Simulation summary

proton bound to O at the 180° domain wall on (11-20) in R3c LiNbO3, the Y wall, charge +1, defect at (0.25, 0.625, 0.875) of the non-polar parent's rhombohedral cell, one defect per 82 Å² of wall
functional: LDA on r2SCAN+rVV10 geometries
remark: not checked against measurements; the defect changes its form as the wall passes; uncorrected for its images' field, which can attract the wall
migration barrier for the domain-wall step through the defect, easier direction: 0.042 eV
energy barrier for the domain wall to step through the defect in the harder direction: 0.082 eV
overall DW propagation barrier across the defect site (easier direction): 0.691 eV
Ea for domain-wall motion past the defect (overall, hard direction): 0.707 eV